First-principles data

Crystal	Symmetry	Case	Theory	Remark	⁶⁹Ga quadrupole coupling constant [MHz]	Spin density integrated over the atom's Voronoi cell [electrons]
Ga1 N1	-	arsenic incorporated on the gallium sublattice (AsGa), charge +1, spin 1/2, about C3v symmetry, nucleus: Ga with 4 N at 1.93 to 1.99 Å, 5.17 Å from the atom with the most spin, mean of 3 alike	DD-PBE0 on HSE06 geometries	this charge is never the stable one	19.1	0.009
β-Ga2O3	#12	germanium–vacancy complex (GeGa–VGa), charge 0, spin 1, on the Ga site with 4 O at a mean 1.84 Å and the Ga site with 4 O at a mean 1.84 Å, about C2h symmetry, nucleus: Ga with 4 O at 1.83 to 1.88 Å, 3.25 Å from the atom with the most spin, mean of 4 alike	r²SCAN on HSE06 geometries	-	14.5	-0.001